Calculated properties

When tetragonal Ga3CuAs2Te2 (No. 115) is calculated with Boltzmann equation in the hybrid HSE06, the relative coherence contribution to the lattice thermal conductivity at 300 K (BTE, HSE06) is 0.53 %, the κL anisotropy (max/min) at 300 K from the HSE06 phonon BTE is 1.86, the phonon thermal conductivity κph at 300 K in the direction of poorest heat conduction, calculated with HSE06 is 7.40 W m-1 K-1, the mode-averaged relative phonon linewidth ⟨Γ/ω⟩ (HSE06 + BTE, 300 K) is 0.71 % and the average lattice thermal conductivity at 300 K from the Boltzmann transport equation (HSE06) is 11.68 W m-1 K-1. When CaMg2N2 (P-3m1) is calculated with Boltzmann equation in the hybrid HSE06, the relative coherence contribution to the lattice thermal conductivity at 300 K (BTE, HSE06) is 2.07 %, the κL anisotropy (max/min) at 300 K from the HSE06 phonon BTE is 1.25, the phonon thermal conductivity κph at 300 K in the direction of poorest heat conduction, calculated with HSE06 is 13.3 W m-1 K-1, the mode-averaged relative phonon linewidth ⟨Γ/ω⟩ (HSE06 + BTE, 300 K) is 1.57 % and the average lattice thermal conductivity at 300 K from the Boltzmann transport equation (HSE06) is 15.51 W m-1 K-1. We ran Boltzmann equation in the hybrid HSE06 on tetragonal CdMgTe2 (No. 115) and found that its relative coherence contribution to the lattice thermal conductivity at 300 K (BTE, HSE06) is 0.65 %, its κL anisotropy (max/min) at 300 K from the HSE06 phonon BTE is 1.17, its LTC in the most thermally resistive direction at 300 K from the phonon Boltzmann equation at the HSE06 level is 5.69 W m-1 K-1, its mode-averaged relative phonon linewidth ⟨Γ/ω⟩ (HSE06 + BTE, 300 K) is 1.10 % and its κl,avg (HSE06, T = 300 K) is 6.35 W m-1 K-1. We ran Boltzmann equation in the hybrid HSE06 on monoclinic InHg2AgS4 (No. 8) and found that its relative coherence contribution to the lattice thermal conductivity at 300 K (BTE, HSE06) is 18.50 %, its κL anisotropy (max/min) at 300 K from the HSE06 phonon BTE is 1.84, its LTC in the most thermally resistive direction at 300 K from the phonon Boltzmann equation at the HSE06 level is 0.45 W m-1 K-1, its mode-averaged relative phonon linewidth ⟨Γ/ω⟩ (HSE06 + BTE, 300 K) is 6.59 % and its κl,avg (HSE06, T = 300 K) is 0.60 W m-1 K-1. When rhombohedral NiGeB2O6 (No. 148) is calculated with Boltzmann equation in the hybrid HSE06, the relative coherence contribution to the lattice thermal conductivity at 300 K (BTE, HSE06) is 1.40 % and the mode-averaged relative phonon linewidth ⟨Γ/ω⟩ (HSE06 + BTE, 300 K) is 0.88 %. When rhombohedral AlGaSb2 (No. 160) is calculated with Boltzmann equation in the hybrid HSE06, the relative coherence contribution to the lattice thermal conductivity at 300 K (BTE, HSE06) is 0.13 %, the κL anisotropy (max/min) at 300 K from the HSE06 phonon BTE is 1.06, the LTC in the most thermally resistive direction at 300 K from the phonon Boltzmann equation at the HSE06 level is 41.80 W m-1 K-1, the mode-averaged relative phonon linewidth ⟨Γ/ω⟩ (HSE06 + BTE, 300 K) is 0.36 %, the average lattice thermal conductivity at 300 K from the Boltzmann transport equation (HSE06) is 43.34 W m-1 K-1 and the κl,avg (HSE06, T = 300 K, grain size 20 nm) is 4.34 W m-1 K-1. We ran Boltzmann equation in the hybrid HSE06 on cubic Al3Hf3N (No. 227) and found that its relative coherence contribution to the lattice thermal conductivity at 300 K (BTE, HSE06) is 3.69 % and its mode-averaged relative phonon linewidth ⟨Γ/ω⟩ (HSE06 + BTE, 300 K) is 0.67 %. When dolomite-type BaSnB2O6 is calculated with Boltzmann equation in the hybrid HSE06, the relative coherence contribution to the lattice thermal conductivity at 300 K (BTE, HSE06) is 5.17 %, the κL anisotropy (max/min) at 300 K from the HSE06 phonon BTE is 1.99, the phonon thermal conductivity κph at 300 K in the direction of poorest heat conduction, calculated with HSE06 is 2.77 W m-1 K-1, the mode-averaged relative phonon linewidth ⟨Γ/ω⟩ (HSE06 + BTE, 300 K) is 2.06 % and the average lattice thermal conductivity at 300 K from the Boltzmann transport equation (HSE06) is 4.61 W m-1 K-1. When BaSnB2O6 (R-3) is measured, the thermal conductivity is 5.4 W/(m K) (commercial low-temperature co-fired ceramic). We ran Boltzmann equation in the hybrid HSE06 on rhombohedral LuScB2O6 (No. 148) and found that its relative coherence contribution to the lattice thermal conductivity at 300 K (BTE, HSE06) is 2.99 %, its κL anisotropy (max/min) at 300 K from the HSE06 phonon BTE is 1.23, its LTC in the most thermally resistive direction at 300 K from the phonon Boltzmann equation at the HSE06 level is 8.30 W m-1 K-1, its mean relative phonon linewidth at 300 K (HSE06) is 1.5 % and its average lattice thermal conductivity at 300 K from the Boltzmann transport equation (HSE06) is 9.59 W m-1 K-1. When orthorhombic SbO5As (No. 19) is calculated with Boltzmann equation in the hybrid HSE06, the relative coherence contribution to the lattice thermal conductivity at 300 K (BTE, HSE06) is 6.20 %, the κL anisotropy (max/min) at 300 K from the HSE06 phonon BTE is 2.67, the LTC in the most thermally resistive direction at 300 K from the phonon Boltzmann equation at the HSE06 level is 2.67 W m-1 K-1, the mode-averaged relative phonon linewidth ⟨Γ/ω⟩ (HSE06 + BTE, 300 K) is 1.50 % and the κl,avg (HSE06, T = 300 K) is 4.48 W m-1 K-1. We ran Boltzmann equation in the hybrid HSE06 on LuAlO3 (Pnma) and found that its relative coherence contribution to the lattice thermal conductivity at 300 K (BTE, HSE06) is 4.93 %, its κL anisotropy (max/min) at 300 K from the HSE06 phonon BTE is 1.13, its LTC in the most thermally resistive direction at 300 K from the phonon Boltzmann equation at the HSE06 level is 9.78 W m-1 K-1, its mode-averaged relative phonon linewidth ⟨Γ/ω⟩ (HSE06 + BTE, 300 K) is 1.45 %, its average lattice thermal conductivity at 300 K from the Boltzmann transport equation (HSE06) is 10.59 W m-1 K-1 and its κl,avg (HSE06, T = 300 K, grain size 20 nm) is 3.74 W m-1 K-1. Experimentally, it has a thermal conductivity of 11 W/(m K) (perovskite, 298 K, undoped, average of literature values). We ran Boltzmann equation in the hybrid HSE06 on CuCdAlTe3 (Cm) and found that its relative coherence contribution to the lattice thermal conductivity at 300 K (BTE, HSE06) is 1.05 %, its lattice thermal conductivity anisotropy κ_max/κ_min at 300 K (HSE06) is 1.22, its phonon thermal conductivity κph at 300 K in the direction of poorest heat conduction, calculated with HSE06 is 4.76 W m-1 K-1, its mean relative phonon linewidth at 300 K (HSE06) is 1.5 % and its average lattice thermal conductivity at 300 K from the Boltzmann transport equation (HSE06) is 5.15 W m-1 K-1. When Dy2O2(CO3) (Cmcm) is calculated with Boltzmann equation in the hybrid HSE06, the relative coherence contribution to the lattice thermal conductivity at 300 K (BTE, HSE06) is 11.21 %, the κL anisotropy (max/min) at 300 K from the HSE06 phonon BTE is 1.14, the LTC in the most thermally resistive direction at 300 K from the phonon Boltzmann equation at the HSE06 level is 2.93 W m-1 K-1, the mode-averaged relative phonon linewidth ⟨Γ/ω⟩ (HSE06 + BTE, 300 K) is 5.09 %, the average lattice thermal conductivity at 300 K from the Boltzmann transport equation (HSE06) is 3.18 W m-1 K-1 and the κl,avg (HSE06, T = 300 K, grain size 20 nm) is 1.84 W m-1 K-1. When monoclinic GaZnAgS3 (No. 8) is calculated with Boltzmann equation in the hybrid HSE06, the relative coherence contribution to the lattice thermal conductivity at 300 K (BTE, HSE06) is 2.00 %, the κL anisotropy (max/min) at 300 K from the HSE06 phonon BTE is 1.36, the LTC in the most thermally resistive direction at 300 K from the phonon Boltzmann equation at the HSE06 level is 3.45 W m-1 K-1, the mode-averaged relative phonon linewidth ⟨Γ/ω⟩ (HSE06 + BTE, 300 K) is 2.70 %, the average lattice thermal conductivity at 300 K from the Boltzmann transport equation (HSE06) is 4.07 W m-1 K-1 and the κl,avg (HSE06, T = 300 K, grain size 20 nm) is 1.12 W m-1 K-1. We ran Boltzmann equation in the hybrid HSE06 on monoclinic strontium monoaluminate and found that its relative coherence contribution to the lattice thermal conductivity at 300 K (BTE, HSE06) is 22.56 %, its lattice thermal conductivity anisotropy κ_max/κ_min at 300 K (HSE06) is 1.17, its phonon thermal conductivity κph at 300 K in the direction of poorest heat conduction, calculated with HSE06 is 2.36 W m-1 K-1, its mean relative phonon linewidth at 300 K (HSE06) is 2.4 % and its average lattice thermal conductivity at 300 K from the Boltzmann transport equation (HSE06) is 2.60 W m-1 K-1. When MgZn3Se4 (P-43m) is calculated with Boltzmann equation in the hybrid HSE06, the relative coherence contribution to the lattice thermal conductivity at 300 K (BTE, HSE06) is 2.00 %, the κL anisotropy (max/min) at 300 K from the HSE06 phonon BTE is 1.00, the LTC in the most thermally resistive direction at 300 K from the phonon Boltzmann equation at the HSE06 level is 13.05 W m-1 K-1, the mode-averaged relative phonon linewidth ⟨Γ/ω⟩ (HSE06 + BTE, 300 K) is 0.80 % and the κl,avg (HSE06, T = 300 K) is 13.0 W m-1 K-1.